Calculated properties

## initially clean Si(100)-p(2×2) (asymmetric dimers) with 6.8 HCl/nm² added, recoil ejection of Si2HCl3 from the surface, T = 0 K, supercell area 1.18 nm², outward normal recoil of the whole Si2HCl3 species, with its Si atom 3.16 Å deeper than the topmost atom and 2 Si–Si bonds to the surface
r2SCAN results
mean Si-Si bond length between it and the surface before the kick: 2.36 Å
Si-H bond length within the group before the kick: 1.50 Å
Si-Si bond length within the group (before the kick): 2.34 Å
group-internal mean Si–Cl bond length, pre-kick: 2.04 Å
initial net Bader charge of the group: -0.10 e